Calculated properties

Compound & Case & Functional & Remark & Result \\
\hline
a-InGaZnO₄ (cooling rate 270 K/ps) & Zn atom (with a share of the trapped electrons; neighbours O at 2.13, 2.15, 2.17 and 2.18 Å; nearest metal In at 2.64 Å; 2.59 Å from the defect) at interstitial H (charge -1; as a hydroxyl; nearest metals Ga at 2.5 Å, Ga at 2.6 Å, Zn at 2.6 Å, Ga at 2.8 Å and Zn at 2.9 Å) & DFT-r2SCAN & such values missed their lab check; a learned potential made the glass; it may ionize in a larger cell; metals trap two of the electrons, and in HSE06 such forms are almost never as stable as charge +1 & quadrupole coupling C_Q of ⁶⁷Zn 16.2 MHz; field-gradient asymmetry η 0.55 \\
In-Ga-Zn oxide (amorphous, 1:3:6 metal atomic ratio) & Zn atom (bonded to 4 O; 2.71 Å from the defect) at interstitial H (charge -1; as a hydroxyl; nearest metals Ga at 2.3 Å, Zn at 2.4 Å, Zn at 2.7 Å, Zn at 2.8 Å and In at 3.0 Å) & HSE06 on r2SCAN geometries & such values missed their lab check; a learned potential made the glass; metals trap two of the electrons, and in HSE06 such forms are almost never as stable as charge +1 & quadrupole coupling C_Q of ⁶⁷Zn 27.1 MHz \\
amorphous In-Zn-O with In:Zn = 1:3 & Zn atom (bonded to 3 O; to 4 O without the defect; 2.13 Å from the defect) at an O vacancy holding one H (charge -1; as H on metal; the missing O was bonded to 1 In and 3 Zn; nearest metals In at 1.4 Å, Zn at 1.8 Å, Zn at 2.1 Å, Zn at 2.7 Å and Zn at 3.3 Å) & LAK on r2SCAN geometries & such values missed their lab check; a learned potential made the glass; it may ionize in a larger cell; metals trap two of the electrons, and in HSE06 such forms are almost never as stable as charge +1 & quadrupole coupling C_Q of ⁶⁷Zn 28.0 MHz \\